cubic SiO₂ (silicon(IV) oxide) (I4₁32) by r2SCAN => calculated density 1.27 g/cm3, formation energy ΔEcp relative to the most competing phases 192 meV per atom, energy of cohesion 6.28 eV atom⁻¹; vs measured: SiO2 (phase not stated): density = 2.6 g/cm³ (not fused silica), cohesive energy = 1864.9 kJ/mol (298 K)